First-principles data

- amorphous InGaZnO4, O atom (neighbours Ga at 2.03 Å (which has 5 O), Ga at 2.07 Å (5 O), In at 2.08 Å (5 O), In at 2.20 Å (6 O); 2.53 Å from the defect) at an O vacancy holding two H (charge +1; as two H on metals; the missing O was bonded to 3 In and 1 Zn; nearest metals Zn at 1.7 Å, In at 2.3 Å, In at 2.3 Å, In at 2.5 Å and Zn at 3.0 Å): HSE06 on r²SCAN geometries (remark: a learned potential made the glass; the structure isn't a minimum in HSE06; this form is never the stable one in HSE06) isotropic ¹⁷O hyperfine constant a_iso -12.0 MHz, oxygen-17 principal hyperfine parameter A of smallest magnitude -1.8 MHz, ¹⁷O hyperfine coupling A_yy (intermediate-magnitude principal value) -1.9 MHz, largest-magnitude principal value of the ¹⁷O hyperfine tensor -32.3 MHz
- isolated neutral Be–Ga diatomic system, lowest electronic state found, relative to the separated-atom limit: scalar-relativistic ωB97M-V (remark: not checked against measurements) E_int at R = 0.8 Å 59.97 eV, E_int at R = 0.9 Å 39.29 eV, E_int at R = 1 Å 26.71 eV, E_int at R = 1.1 Å 18.52 eV, E_int at R = 1.2 Å 12.90 eV, E_int at R = 1.3 Å 8.937 eV
- a-In–Ga–Zn–O with cation ratio In:Ga:Zn = 5:1:3, Zn atom (with a share of the trapped electrons; neighbours O at 1.97, 2.02 and 2.04 Å; nearest metal Zn at 2.51 Å; 1.67 Å from the defect) at an O vacancy (charge 0; the missing O was bonded to 2 In and 2 Zn; nearest metals Zn at 1.7 Å, Zn at 1.8 Å, In at 2.4 Å, In at 2.7 Å and Zn at 2.7 Å): r²SCAN ΔSCF (remark: not checked against measurements; a learned potential made the glass) Zn 2p core-level binding energy shift relative to the Zn average in the defect-free film 0.08 eV
- Mo (bcc) Sigma 11 CSL grain boundary (symmetric tilt, plane (113), rotation axis [1-10]): r²SCAN (remark: not checked against measurements) separation work 4.60 J/m²